First-principles data

compound  space group  method  result
orthorhombic La11Pd4Ga9  Cmmm  r2SCAN  closest Ga–Ga contact distance 2.84 Å; minimum Pd–Ga interatomic distance 2.85 Å; minimum La–Pd interatomic distance 2.95 Å; minimum La–Ga interatomic distance 3.26 Å
monoclinic RbTl2CeCl6  P21/c  r2SCAN+U  minimum Ce–Cl interatomic distance 2.77 Å; minimum Tl–Cl interatomic distance 3.13 Å; minimum Rb–Cl interatomic distance 3.21 Å
monoclinic Ca2MnIrO6  P21/m  r2SCAN+U  minimum Ir–O interatomic distance 1.92 Å; minimum Mn–O interatomic distance 1.95 Å; minimum Ca–O interatomic distance 2.29 Å
tetragonal Cs3WH8  I-42m  r2SCAN  minimum W–H interatomic distance 1.76 Å; minimum Cs–H interatomic distance 2.95 Å
monoclinic C18H8Cl4O2  C2/c  r2SCAN+rVV10  minimum C–H interatomic distance 1.08 Å; minimum C–O interatomic distance 1.21 Å; closest C–C contact distance 1.39 Å; minimum C–Cl interatomic distance 1.74 Å
triclinic C17H13BrClNO  P-1  r2SCAN+rVV10  minimum H–N interatomic distance 1.02 Å; minimum H–O interatomic distance 1.02 Å; minimum C–H interatomic distance 1.08 Å; minimum C–O interatomic distance 1.35 Å; closest C–C contact distance 1.36 Å; minimum C–Cl interatomic distance 1.74 Å
monoclinic AgBiCuF6  C2/c  r2SCAN+U  minimum Cu–F interatomic distance 1.92 Å; minimum Bi–F interatomic distance 2.17 Å; minimum Ag–F interatomic distance 2.36 Å
monoclinic C10H18MnN2O8  P21/c  r2SCAN+rVV10  minimum H–O interatomic distance 0.99 Å; minimum H–C interatomic distance 1.09 Å; minimum C–O interatomic distance 1.24 Å; minimum N–C interatomic distance 1.33 Å; minimum Mn–O interatomic distance 2.15 Å
cubic La4Ge3  I-43d  r2SCAN  minimum La–Ge interatomic distance 3.08 Å
cubic YScAgIn  F-43m  r2SCAN  minimum Sc–In interatomic distance 3.12 Å; minimum Y–Ag interatomic distance 3.12 Å
monoclinic C12H12AgNO3S  P21  r2SCAN+rVV10  minimum C–H interatomic distance 1.08 Å; minimum C–N interatomic distance 1.34 Å; closest C–C contact distance 1.39 Å; minimum O–S interatomic distance 1.46 Å; minimum Ag–N interatomic distance 2.21 Å
tetragonal Ba2PtAu3Ge4  P-4m2  r2SCAN  minimum Au–Ge interatomic distance 2.61 Å; minimum Pt–Ge interatomic distance 2.61 Å; minimum Ba–Ge interatomic distance 3.49 Å
orthorhombic NaBi3O4Cl2  Amm2  r2SCAN  minimum Bi–O interatomic distance 2.22 Å; minimum Na–O interatomic distance 2.37 Å; minimum Na–Cl interatomic distance 3.25 Å
orthorhombic K3CrBrF6  Pbam  r2SCAN+U  minimum Cr–F interatomic distance 1.82 Å; minimum K–F interatomic distance 2.82 Å; minimum K–Br interatomic distance 3.03 Å
Pt2AuBi4  Fd-3m  r2SCAN+rVV10  minimum Au–Bi interatomic distance 2.76 Å; minimum Pt–Bi interatomic distance 2.76 Å
orthorhombic RhGaAl2  Cmcm  r2SCAN  minimum Rh–Al interatomic distance 2.54 Å; minimum Rh–Ga interatomic distance 2.60 Å